Crystal; Symmetry; System; Functional; Remark; Result
In2SeS; P63mc; sheet, 3 layers; LDA; -; calculated smallest direct gap 0.801 eV
cubic Ba2AgO6I; #225; substitutional Br impurity at the I site, substitution level 1/4; SevenNet-l3i5 (machine-learned potential); -; substitution energy 3.57 eV
ordered Bi2Te2.5S0.5; -; two-dimensional crystal; PBE+rVV10L; doubtful; ionization energy 5.43 eV
monoclinic PtPdSe4(001) surface; #14; 11.8 Å thick film; PBE; -; electron affinity 4.42 eV
monoclinic Ga6AsSb5; #8; substitutional Cd impurity at the Ga site (site 4 of 6), substitution level 1/18; PBEsol; -; "lattice constant a 14.16 Å; lattice constant b 4.273 Å; lattice constant c 12.15 Å; mean distance from the doped site to its 4 nearest neighbours 2.731 Å; change in volume per atom 0.543 %"
trigonal Sn2Ge7Si3; #156; neutral Ge vacancy (site 3 of 7), simulation box of 36 atoms; PBE; -; "mean outward shift of the defect site's first shell of neighbours -0.318 Å; largest shift of a host atom 0.744 Å"
orthorhombic HfSnO4(100) surface; #65; 6.8 Å thick film; PW91; -; calculated smallest direct gap 1.771 eV
In2Ga2Se3Te; P3m1; -; HSE06+D3(BJ); -; "calculated widest gap near the Fermi level 0.589 eV; calculated gap between filled and empty levels 0.589 eV"